1. AsGa, interstitial Ti atom, charge +1, spin 3/2, about Td symmetry, nucleus: As with 4 Ga at 2.39 to 2.46 Å, 5.02 Å from the atom with the most spin, mean of 4 alike: r2SCAN on HSE06 geometries quadrupole coupling eQVzz/h of ⁷⁵As 35.4 MHz, net spin on the atom (in its Voronoi cell) -0.004 electrons
2. Ru(C2H5)Cl(CO)3 adsorbed on Al/Ru-terminated RuAl(110): rev-vdW-DF2 (remark: a ligand is bound by another atom than usual) longest Ru-C bond length within the adsorbate 2.14 Å, C-C bond length within the adsorbate 1.51 Å, Ru-O bond length within the adsorbate 2.29 Å, C-O bond length within the adsorbate 1.24 Å, Ru-Cl bond length within the adsorbate 2.60 Å
3. Ru (P63/mmc), (0001) cleavage through a layer of interstitial H, 7.9 H per nm² or 1 per 2 primitive cells of the plane, neutral cell, cut between atomic planes 2.13 Å apart: PBEsol on rescaled r2SCAN geometries change in the relaxed work of separation per H atom (its segregation energy from the crystal to the new surface, negative if it embrittles) -0.94 eV, relative change in the relaxed work of separation (from the pure crystal's) -19.5 %
4. hydrogen interstitial near the heterointerface of an amorphous Al2O3 film on amorphous SiO2, 4.3 Å into the amorphous SiO2 from interface 2, bonded to 1 O at charge +1, bonded to 1 Si at charge -1: DFT-HSE06 (remark: one site in one model; its rebonding leaves an atom further out short of a bond; the H stays a proton, with its electrons on the stack's own atoms) net spin moment (charge state 0) 1 μB, length of the H atom's shortest bond, to O (charge state 0) 0.962 Å, intrinsic atomic orbital (IAO) charge of the H atom (charge state 0) 0.41 e, largest Hirshfeld spin of one atom, on Si (charge state 0) 0.60 μB
5. InAlP2 (P-4m2) doped with magnesium to 3.4×10²⁰ cm⁻³ (3.12% of the aluminum sites), ordered alloy, periodic array of neutral dopants, at the undoped r2SCAN lattice, no spin-orbit coupling: TASK on r2SCAN geometries (remark: not checked against measurements) band velocity relative to the undoped band's (corrected for the array's band folding, at the Fermi surface) 0.96, spectral weight kept by the unfolded band (at the Fermi surface) 90 %, share of the band on Mg (at the Fermi surface) 0.3 %, share of the band on the replaced atom before doping (at the Fermi surface) 0.2 %
6. biaxially strained GaN(10-10) (+1.5% in plane, otherwise clean), reaction H* + H* → H2(g) (recombinative desorption) at two bonded surface atoms (Ga-H and N-H), 1.35 nm² cell: r2SCAN+rVV10 (remark: this method missed its lab check on barriers) activation barrier 2.43 eV, reverse barrier (from the adsorbed products) 0.68 eV
7. HfSiO4 (I41/amd), N on O's site next to P on Si's site, charge -1, spin 1/2, about C1 symmetry, nucleus: O with 1 Si at 1.61 Å and 2 Hf at 2.18 to 2.19 Å, 2.19 Å from the atom with the most spin, the lower in isotropic coupling's size of 2 such: DFT-HSE06 (remark: this charge is never the stable one) isotropic ¹⁷O hyperfine coupling a 7.80 MHz, axial ¹⁷O hyperfine coupling b (A∥ = a + 2b) -1.63 MHz, net spin on the atom (in its Voronoi cell) 0.046 electrons, net s spin on the atom (in its PAW sphere) -0.001 electrons, net p spin on the atom (in its PAW sphere) -0.001 electrons
8. GaP, Cr on the Ga site, charge -1, 4 unpaired electrons, no free-carrier scattering: r2SCAN + T-matrix and Boltzmann transport (remark: this method missed its lab check on dopants that give free carriers; the defect's scattering is probably a little low; leaves out scattering by the defect's spin or reorientation; rough, as its electronic state depends on the k-points) lattice thermal conductivity at 300 K (1e17 defects/cm³) 101 W/(m K), lattice thermal conductivity at 300 K (1e18 defects/cm³) 87.0 W/(m K), lattice thermal conductivity at 300 K (1e19 defects/cm³) 53.6 W/(m K), lattice thermal conductivity at 300 K (1e20 defects/cm³) 22.6 W/(m K), lattice thermal conductivity at 300 K (1e21 defects/cm³) 7.32 W/(m K)
9. clean Pt(111), reaction Pt(MeCp)Me3 → C9H15Pt* + H* (dissociative adsorption), 1.07 nm² cell: rev-vdW-DF2//r2SCAN+rVV10 (remark: not checked against measurements; its electronic state is in doubt) reaction energy (from the separated reactants to the product) -1.35 eV, reaction energy (from the separated reactants to the product, at the best site found) -1.41 eV
10. initially adsorbate-free Mo(100) slab with F added at an areal density of 10.1 nm⁻², recoil ejection of Mo from the surface, kick along the outward normal to the Mo atom, which has 9 Mo-Mo and 2 Mo-F bonds to the surface and lies 1.43 Å below the highest atom, 0.79 nm² cell at 0 K: r2SCAN molecular dynamics (remark: not checked against measurements) outward kinetic energy left to the Mo once it has escaped (estimated after a recoil of 9.609 eV) 0.38 eV, outward kinetic energy left to the Mo once it has escaped (estimated after a recoil of 11.59 eV) 2.62 eV
11. AlAs, Cr on the Al site, net spin 3 μB at charge 0 and 4 μB at charge -1: DFT-r2SCAN (remark: such energies were too low in their lab check) vertical emission energy if radiative (electron capture at charge 0) 0.59 eV, vertical photoionization energy (electron release from charge -1) 0.94 eV, vertical emission energy if radiative (hole capture at charge -1) 0.87 eV, vertical photoionization energy (hole release from charge 0) 1.22 eV
12. SiOCN glass (H atomic fraction 11%, model stoichiometry Si40O40N18C10H14), reaction Si-C + HBr → Si-Br + H-C of one molecule with one Si-C bond, at one 1.98 Å bond picked for a low transition state and for a low product, with the attacked Si bonded to 2 O, 1 N and 1 C, and the leaving C to 2 H and 2 Si at angles of 97°, 109° and 140° to the bond: transition-state theory on r2SCAN+rVV10 (remark: not checked against measurements; the glass is a bond-switching model; no tunnelling or back reaction) log10 of the prefactor in s⁻¹ (including the zero-point term, 25 °C) 13.1, log10 of the rate constant in s⁻¹ (once the molecule is beside the bond, 400 °C) 4.6, log10 of the rate per bond in s⁻¹ (in equilibrium with the gas at 1 bar, 400 °C) 2.0, log10 of the prefactor in s⁻¹ (including the zero-point term, 400 °C) 12.7, log10 of the rate constant in s⁻¹ (once the molecule is beside the bond, 900 °C) 7.9, log10 of the rate per bond in s⁻¹ (in equilibrium with the gas at 1 bar, 900 °C) 3.7
13. gaseous HfCl3(NHtBu), name: (tert-butylamido)trichlorohafnium: binary-encounter-Bethe (BEB) theory on G0W0 levels//ωB97X-D3(BJ) (remark: not checked against measurements) total electron-impact ionization cross section at 10 eV 0.0422 Å², total electron-impact ionization cross section at 12 eV 0.376 Å², total electron-impact ionization cross section at 15 eV 3.59 Å², total electron-impact ionization cross section at 20 eV 10.3 Å², total electron-impact ionization cross section at 30 eV 19.4 Å², total electron-impact ionization cross section at 50 eV 26.6 Å²
14. MoSi2 (I4/mmm), interstitial F atom, most stable site, F taken from HF with release of H2: RPBE on rescaled r2SCAN geometries (remark: not checked against measurements) solution energy (without zero-point energy) 5.45 eV, solution energy (with zero-point energy from r2SCAN) 5.42 eV
15. AlCl3 adspecies on the Al termination of Ni2Al3(10-11): r2SCAN+rVV10//rev-vdW-DF2 (remark: the same calculation in rev-vdW-DF2 missed its lab check) adsorption energy (negative if bound) -2.66 eV, formation energy (against Al(s), HCl(g) and H2(g)) -5.78 eV
16. H diffusion along the Σ7(321)[-111] STGB in fcc Ir: DFT-r2SCAN (remark: this method missed its lab check) segregation energy from its most stable site in bulk Ir (negative if bound) -0.75 eV
17. short-circuited IrAl/KNbO3/IrAl (001) heterostructure with Ir-terminated IrAl and with KNbO3 in the tetragonal P4mm phase, 16 cation planes thick, ending in NbO2 below and KO above, CsCl-type IrAl strained to fit the film, abrupt single-domain model, polarized toward the top interface: HSE06 band edges on the r2SCAN+rVV10 line-up (remark: this method missed its lab check; the electrode is strained by up to 6.1%; sensitive to the k-mesh; carriers spilled into the film in r2SCAN+rVV10, so barriers and fields reflect a pinned band edge, not the interface) electron barrier (interface that the polarization points away from) 0.35 eV, electron barrier (interface that the polarization points toward) -0.09 eV, hole barrier (interface that the polarization points away from) 2.56 eV, hole barrier (interface that the polarization points toward) 3.00 eV
18. sapphire (Al2O3), La on the Al site complexed with C on the Al site, charge 0, spin 1/2, about C1 symmetry, nucleus: O with 3 Al at 1.79 to 1.84 Å, 2.45 Å from the atom with the most spin: r2SCAN on HSE06 geometries quadrupole coupling eQVzz/h of ¹⁷O 3.58 MHz, net spin on the atom (in its Voronoi cell) 0.033 electrons
19. amorphous In-Ga-Zn-O (In:Ga:Zn = 2:3:1), O atom (bonded to 1 In and 2 Ga; 2.93 Å from the defect) at interstitial H (charge -1; as H on metal; nearest metals Ga at 1.5 Å, Ga at 2.4 Å, Ga at 2.8 Å, Ga at 3.1 Å and Ga at 3.3 Å): HSE06 on r2SCAN geometries (remark: such values missed their lab check; a learned potential made the glass; usually not the lowest form at this charge; includes a lasting rearrangement of the glass) quadrupole coupling C_Q of ¹⁷O 4.35 MHz
20. zinc-blende BN, Li on the B site, in the growth that favours it most, with chemical potentials relative to the elements of -0.7 eV for Li and -1.6 eV for B: r2SCAN with HSE06 band edges (remark: the defect may not keep this charge in a larger cell; not checked against measurements) formation energy with Fermi level at valence band top (charge +2) 5.83 eV
21. antipolar orthorhombic (Pbca) Hf0.5Zr0.5O2 with Y on 6.25% of the cation sites and P on 6.25% of the cation sites, stress-free, one quasi-random Hf14Zr14Y2P2O64 cell: r2SCAN+rVV10 effective coordination number of P 4.0, mean bond length of P 1.564 Å, effective coordination number of O 3.0, mean bond length of O 2.061 Å
22. a shorted capacitor of polar (Pca21) Hf0.5Zr0.5O2 (111) between Rh(111) electrodes, 6 cation planes thick, ordered alloy, fcc Rh strained to fit the film, abrupt single-domain model, polarization counted from cubic fluorite, with 1 O removed for each outermost cation at its top interface, at the bottom electrode: PBEsol with a finer k-mesh on r2SCAN+rVV10 geometries (remark: the same calculation in r2SCAN+rVV10 missed its lab check; includes any change in the interface's bonding) change in the electron barrier on polarization switching (pointing away from the electrode minus toward it) -0.17 eV
23. clean Rh(111), ordered monolayer of the amine C10H6F17N (R-NH2 → RNH2*, R = 1H,1H,2H,2H-perfluorodecyl), 3.22 molecules per nm², 2 per cell: rev-vdW-DF2 (remark: this kind of calculation missed its lab check; such tilts were far too large) mean tilt of the tails from the surface normal 40.5 degrees
24. bare β-Ga2O3(010), Si atom (in Cl4Si2; bonded to 2 Cl and Si, and to O of the surface; Si-Cl 2.05 to 2.09 Å, Si-Si 2.36 Å, Si-surface O 1.64 Å) of reacted Si2Cl6 (split into Cl4Si2 (on O) and 2 × Cl (on Ga)), coverage 0.73 per nm²: r2SCAN ΔSCF on r2SCAN+rVV10 geometries (remark: its lab check passed, but had no case like this; the surface is metastable, as it has a lower form; other products may be lower) core-level Si 2p3/2 binding energy (from the vacuum level of the adsorbate-free surface, calibrated to one measured line) 107.75 eV